Simulation summary

Task: estimate the r²SCAN+rVV10 result for Fe6IrAl [R-3m] (remark: doubtful: it includes the strain energy of another functional's geometry).
Answer: formation energy -0.16 eV per atom

Task: estimate the DFT (LDA) result for HfPdCuIn [F-43m].
Answer: volume 16.0 Å³ per atom

Task: estimate the DFT (r2SCAN) result for Au3Pd7 [C2/m].
Answer: bulk modulus 175 GPa

Task: estimate the MACE-MPA-0 (machine-learned potential) result for MnPd5Si [P4/mmm] (+1.2% biaxial strain in the (001) plane).
Answer: volume 15.6 Å³ per atom

Q: What does DFT (r2SCAN) give for BaAu2Si [P63/mmc]?
A: The volume is 24.7 Å³ per atom.

Task: estimate the vdW-DF-cx result for alpha-O [C2/m] (at 1.5 GPa).
Answer: largest spin moment on one atom 0.809 μB

Q: What does OFR2 give for NbSn [I4/mmm] (-0.8% uniaxial strain along [001])?
A: The density of states within about 0.2 eV of the Fermi level is 0.697 states/eV per atom and the mean Fermi velocity is 3.399 10⁵ m/s.

Task: estimate the SCAN result for W2RuCo [P4/mmm].
Answer: formation energy 0.10 eV per atom

Q: What does MS-PBEl give for SrAuIn [Pnma] (+2.25% biaxial strain in the (001) plane)?
A: The density of states within about 0.4 eV of the Fermi level is 0.497 states/eV per atom.

Task: estimate the DFT-PBEsol result for Ga2Al5As4Bi3 [R3m].
Answer: lowest optical phonon at the zone centre (negative if imaginary) 22.97 cm⁻¹

Task: estimate the MACE-MPA-0 (machine-learned potential) result for Sc2BC2 [I4/mmm] (+0.75% biaxial strain in the (001) plane).
Answer: volume 11.8 Å³ per atom

Q: What does CHGNet 0.3.0+D3(BJ) (machine-learned potential) give for K2PdHg2Cl8 [C2/m] (remark: doubtful: it relaxed to a cell whose proportions differ from the given one's by over 8%)?
A: The volume is 26.1 Å³ per atom.

Task: estimate the hybrid DFT (HSE06) result for CoNiCuAl2 [P3m1].
Answer: calculated band gap 0.00 eV

Task: estimate the DFT-PBEsol result for MnHgF2 [C2/m] (+2% biaxial strain in the (001) plane).
Answer: lattice constant a 15.41 Å, lattice constant b 3.366 Å, lattice constant c 5.880 Å, density 6.459 g/cm³, mean distance to the nearest neighbour 2.452 Å and shortest distance from Hg to its first shell of neighbours 3.366 Å

Task: estimate the DFT (r2SCAN) result for Nb3S [Pm-3n].
Answer: density 7.994 g/cm³, mean distance to the nearest neighbour 2.602 Å, lattice constant a 5.054 Å and mean distance from the S site to its 12 nearest neighbours 2.825 Å

Task: estimate the r²SCAN+SOC result for Ti2Se [P63/mmc] (on the lattice of Hf2Se).
Answer: density of states within about 0.2 eV of the Fermi level 0.884 states/eV per atom

Task: estimate the SevenNet-0 (machine-learned potential) result for SrAu2GeS2Se2 [C2].
Answer: volume 26.4 Å³ per atom

Q: What does WC give for CuAl8 [I4/mmm]?
A: The density of states within about 0.2 eV of the Fermi level is 0.327 states/eV per atom.

Task: estimate the DFT (r2SCAN) result for MnCo2B4 [Immm] (spins 90° spiral).
Answer: magnetic moment 0.00 μB per atom

Task: estimate the r²SCAN+D3(BJ) result for FeGaI6 [Cm].
Answer: magnetic moment 0.62 μB per atom

Task: estimate the r²SCAN+D3(BJ) result for InSbSSe2 [P3m1].
Answer: formation energy -0.51 eV per atom

Task: estimate the AM05 result for CoCrCl6 [R-3] (remark: doubtful: the run may have ended in a false, metastable or unconverged electronic or spin state).
Answer: magnetic moment 0.23 μB per atom

Task: estimate the hybrid DFT (HSE06) result for Co4PtFe [Pmm2] (remark: doubtful: it includes the strain energy of another functional's geometry).
Answer: formation energy -0.20 eV per atom

Task: estimate the DFT-PBEsol result for NiAg8In5 [Amm2] (-1% biaxial strain in the (001) plane).
Answer: density of states within about 0.4 eV of the Fermi level 0.329 states/eV per atom, energy relative to the unstrained cell 1.547 meV/atom and mean in-plane stress, positive in tension -1.464 GPa